r2SCAN predicts that GdSn5P4 (R-3m) has a calculated band gap of 0.00 eV. r²SCAN+U predicts that NaV3(SO4)2(OH)6 (R-3m) has a calculated band gap of 1.50 eV. r2SCAN gives HT-TiPtGe (Pnma) a ΔHf of -0.84 eV per atom. r²SCAN+U gives MgNiP2O7 (C2) a largest atomic magnetic moment of 1.74 μ_B, a μ0M of 0.00 T and an energy change from FM to the most stable non-FM ordering of -2 meV per magnetic atom.